Calculated properties

B3LYP-D4/C-PCM with no outer waters gives the aqueous [WOF3(OH)2]²⁻ ion (geometry: octahedral, multiplicity: 2) a shortest bond distance d(W–F) of 2.026 Å, a longest W–F bond distance of 2.058 Å, a W–oxo bond length of 1.753 Å and a tungsten–hydroxide bond length of 1.998 Å.